Computed values

Q: What does the study of a defect (r2SCAN, against HSE06's band edges) give for a hydrogen interstitial in LaGeSbO6 (No. 149)?
A: The formation energy of interstitial H⁺ at the valence-band top, from H2 gas is -2.45 eV.